model SiOCH: methylated a-SiO2, 2.8 Si-CH3 nm⁻², 1.4 OH nm⁻², reaction O-[C5H10F3Si]* + Ru(EtCp)2 → O-Ru(EtCp)* + [C5H10F3Si]EtCp (Ru(EtCp)2 = bis(ethylcyclopentadienyl)ruthenium) at a full inhibitor layer of (dimethylamino)dimethyl(3,3,3-trifluoropropyl)silane (bound by SiMe2(C2H4CF3)(NMe2) + H* → SiC5H10F3* + C2H7N; 0.7 per nm²), surface cell area 1.45 nm², p = 10 Pa by transition-state theory on optB88-vdW//r2SCAN+rVV10 (remark: not checked against measurements; a higher saddle may lie on the way; from a constrained structure, not a true saddle; one patch of a glass that a learned potential made; the slab may have a lower form; with estimated vibrations) -> log10(k/s⁻¹) from the adsorbed state at 250 °C -20.0